DFT results

Calculations on Ti10Si3As3 (P-62m) with r2SCAN meta-GGA yield a magnetic moment of 0.00 μ_B/atom. With r²SCAN+U, we obtain for chromium niobate (I41md) a magnetic moment of 0.00 μ_B/atom. With r²SCAN+rVV10, we obtain for Na2MgZr(PO4)2(SO4) (Cc) a magnetic moment of 0.00 μ_B/atom. With HSE06 hybrid DFT, we obtain for orthorhombic perovskite lanthanum gallate a magnetic moment of 0.00 μ_B/atom.